DFT results

[HSE06] NaYbS2 in R-3m, (11-20) surface, 5.8 Å film (remark: 4f levels left out): computed E_g^dir = 2.808 eV
[HSE06@PBE] Cd2PI in R3m, no. 160, (11-20) surface plane, thickness t = 6.5 Å: computed E_g^dir = 2.361 eV